DFT results

## wurtzite GaN with 8.33% Zn and 8.33% Ti on the cation sublattice, stress-free, one quasi-random Ga40Zn4Ti4N48 cell, uniform polarization reversal through the layered hexagonal structure
r2SCAN+rVV10 results
mean travel of the anions relative to the cations: 1.258 Å
effective charge of an anion over its travel: -2.99 e

## TiN(100) (clean surface), reaction Mo(PhEt)2 → C16H19Mo* + H* (by C-H scission, on the surface's metal atoms; Mo(PhEt)2 = bis(ethylbenzene)molybdenum) at a full inhibitor layer of aniline (bound by aniline → C6H6N* + ½ H2; 4.5 per nm²), 1.78 nm² cell, gas at 10 Pa
transition-state theory on rev-vdW-DF2//r2SCAN+rVV10 results
remark: not checked against measurements; a structure isn't fully relaxed; from a constrained structure, not a true saddle; with estimated vibrations
Arrhenius activation energy of the reaction from the adsorbed state (250 °C): 4.42 eV
log10 of the rate constant of the reaction from the adsorbed state in s⁻¹ (250 °C): -29.8
log10 of the reaction probability per collision (250 °C): -43.2